Simulation summary

Crystal & Space group & Functional & Remark & ΔE$_{f}$ [eV atom⁻¹] \\
\hline
Co$_{2}$FeNi$_{3}$ & P4mm, no. 99 & vdW-DF & doubtful: it includes the strain energy of another functional's geometry & 0.05 \\